Compound & System & Theory & Remark & Harmonic frequency [1/cm] \\
\hline
clean Si(001)-(2×1) surface & band of the rock of SbH2 bonded to Si (one mode per cell) at the reacting site after the step SbH3(g) → SbH2* + H* (at the two atoms of one dimer (bare Si and bare Si)), cell area 2.4 nm² & DFT-PBEsol & the product may have lower forms & 519 \\